DFT results

When an individual Ti atom on an uncovered GaN(101̄0) substrate (without surface reaction) is calculated with r2SCAN+rVV10 (remark: this method missed its lab check), the adsorption energy relative to the isolated gas-phase atom (positive = exothermic) is 4.39 eV.